DFT results

[DFT-r2SCAN] wurtzite zinc telluride: maximum directional lattice thermal conductivity at 300 K from the Boltzmann transport equation with r2SCAN = 16.15 W/mK